First-principles data

1. melt-quenched amorphous InGaZnO4 (quench rate 3 K/ps), O atom (bonded to 3 In and 1 Zn; 3.88 Å from the defect) at an O vacancy (charge +2; the missing O was bonded to 1 Ga and 2 Zn; nearest metals Zn at 2.2 Å, Ga at 2.7 Å, Zn at 2.8 Å, Zn at 3.0 Å and Ga at 3.5 Å): r²SCAN (remark: not checked against measurements; a learned potential made the glass; includes a lasting rearrangement of the glass; without the cell's charged background, about 0.2 eV higher per unit of positive charge; with the core hole its sign may differ) initial-state chemical shift of the O 1s binding energy from its mean in the defect-free film 0.16 eV, ΔEB(O 1s, initial state) with respect to the same site in the defect-free cell -0.13 eV
2. amorphous In-Ga-O with In:Ga = 2:1, O atom (neighbours Ga at 1.80 Å (which has 4 O), Ga at 1.85 Å (4 O), In at 2.24 Å (6 O); 1.92 Å from the defect) at an O vacancy (charge +2; the missing O was bonded to 3 Ga; nearest metals Ga at 2.2 Å, Ga at 2.5 Å, Ga at 2.6 Å, Ga at 2.8 Å and Ga at 3.1 Å): r²SCAN (remark: not checked against measurements; a learned potential made the glass; the structure isn't a minimum in HSE06; without the cell's charged background, about 0.2 eV higher per unit of positive charge; with the core hole its sign may differ) initial-state chemical shift of the O 1s binding energy from its mean in the defect-free film 0.18 eV, ΔEB(O 1s, initial state) with respect to the same site in the defect-free cell 0.67 eV